DFT results

the reactant complex of the gas-phase ligand exchange TaH2I3 + AlH3 → TaH3I2 + AlH2I, singlet; ωB97X-D3(BJ); Al-I distance (bond that the reaction forms) 3.57 Å; Al-I Mayer bond order (bond that the reaction forms) 0.00